monoclinic Ba₆SbS₂Cl₃ (C2/m, monoclinic); r²SCAN+rVV10; ε2^inter(0.5 eV) 2.7; ε2^inter(0.75 eV) 1.3; ε2^inter(1 eV) 0.69; ε2^inter(1.25 eV) 0.35; ε2^inter(1.5 eV) 0.31; ε2^inter(2 eV) 0.53
tetragonal VFe₂Ni (P4/mmm, tetragonal); r2SCAN; ε2^inter(0.5 eV) 59; ε2^inter(0.75 eV) 34; ε2^inter(1 eV) 26; ε2^inter(1.25 eV) 26; ε2^inter(1.5 eV) 35; ε2^inter(2 eV) 44
orthorhombic Pd₂GeSb (Pmc2₁, orthorhombic); r2SCAN; ε2^inter(3 eV) 12; ε2^inter(5 eV) 7.9
orthorhombic HfIrPt (Cmcm, orthorhombic); r2SCAN; ε2^inter(0.5 eV) 28; ε2^inter(0.75 eV) 20; ε2^inter(1 eV) 25; ε2^inter(1.25 eV) 32; ε2^inter(1.5 eV) 29; ε2^inter(2 eV) 19
hexagonal V₄AlSiC₂ (P6̄m2, hexagonal); r2SCAN; ε2^inter(0.5 eV) 62; ε2^inter(0.75 eV) 25; ε2^inter(1 eV) 24; ε2^inter(1.25 eV) 25; ε2^inter(1.5 eV) 27; ε2^inter(2 eV) 17
Ca2Ag2Sn (P4/mbm); r2SCAN; ε2^inter(3 eV) 7.1; ε2^inter(5 eV) 3.7
tetragonal CoNiPd₂ (P4/mmm, tetragonal); r2SCAN; ε2^inter(3 eV) 11; ε2^inter(5 eV) 4.7
rhombohedral Pt₆AgIn₈ (R3̄, rhombohedral); r2SCAN; ε2^inter(0.5 eV) 46; ε2^inter(0.75 eV) 27; ε2^inter(1 eV) 19; ε2^inter(1.25 eV) 15; ε2^inter(1.5 eV) 13; ε2^inter(2 eV) 22
Ta2NiSe6 (C2/m); r²SCAN+rVV10; ε2^inter(3 eV) 8.0; ε2^inter(5 eV) 11
tetragonal Y₄Ni₃Bi₈ (P4̄m2, tetragonal); r²SCAN+rVV10; ε2^inter(3 eV) 12; ε2^inter(5 eV) 8.6
MoIr3 (P63/mmc); r2SCAN; ε2^inter(3 eV) 39; ε2^inter(5 eV) 12
Mn2Fe5Al (I4/mmm); r2SCAN; ε2^inter(0.5 eV) 58; ε2^inter(0.75 eV) 54; ε2^inter(1 eV) 45; ε2^inter(1.25 eV) 41; ε2^inter(1.5 eV) 36; ε2^inter(2 eV) 31
tetragonal Sr₂MgGa₃Ge₄ (P4̄m2, tetragonal); r2SCAN; ε2^inter(0.5 eV) 29; ε2^inter(0.75 eV) 20; ε2^inter(1 eV) 15; ε2^inter(1.25 eV) 12; ε2^inter(1.5 eV) 11; ε2^inter(2 eV) 19
tetragonal Sr₃ScIn₄ (P4/mmm, tetragonal); r2SCAN; ε2^inter(0.5 eV) 57; ε2^inter(0.75 eV) 39; ε2^inter(1 eV) 24; ε2^inter(1.25 eV) 19; ε2^inter(1.5 eV) 18; ε2^inter(2 eV) 14
orthorhombic VCr₃ (Immm, orthorhombic); r2SCAN; ε2^inter(3 eV) 27; ε2^inter(5 eV) 11
orthorhombic Ti₇NiC₅ (Cmcm, orthorhombic); r2SCAN; ε2^inter(0.5 eV) 56; ε2^inter(0.75 eV) 46; ε2^inter(1 eV) 32; ε2^inter(1.25 eV) 26; ε2^inter(1.5 eV) 22; ε2^inter(2 eV) 18
hexagonal BaCuAs (P6₃/mmc, hexagonal); r²SCAN+rVV10; ε2^inter(3 eV) 8.7; ε2^inter(5 eV) 6.6
orthorhombic SrPdPtAl₅ (Imm2, orthorhombic); r2SCAN; ε2^inter(3 eV) 13; ε2^inter(5 eV) 6.4
hexagonal SrCo₃B₂ (P6/mmm, hexagonal); r2SCAN; ε2^inter(0.5 eV) 46; ε2^inter(0.75 eV) 33; ε2^inter(1 eV) 18; ε2^inter(1.25 eV) 23; ε2^inter(1.5 eV) 21; ε2^inter(2 eV) 14
cubic La₂NiRh (Fm3̄m, cubic); r2SCAN; ε2^inter(3 eV) 15; ε2^inter(5 eV) 8.6
hexagonal TbCo₃B₂ (P6/mmm, hexagonal); r2SCAN; ε2^inter(0.5 eV) 50; ε2^inter(0.75 eV) 37; ε2^inter(1 eV) 32; ε2^inter(1.25 eV) 32; ε2^inter(1.5 eV) 28; ε2^inter(2 eV) 21
trigonal Ti₂FeCo₃ (P3̄m1, trigonal); r2SCAN; ε2^inter(3 eV) 27; ε2^inter(5 eV) 8.1
ZrCuGe2 (P4/nmm); r2SCAN; ε2^inter(0.5 eV) 32; ε2^inter(0.75 eV) 24; ε2^inter(1 eV) 26; ε2^inter(1.25 eV) 33; ε2^inter(1.5 eV) 27; ε2^inter(2 eV) 23
tetragonal La₂MgPt₃Si₄ (P4̄m2, tetragonal); r2SCAN; ε2^inter(0.5 eV) 51; ε2^inter(0.75 eV) 26; ε2^inter(1 eV) 19; ε2^inter(1.25 eV) 16; ε2^inter(1.5 eV) 14; ε2^inter(2 eV) 14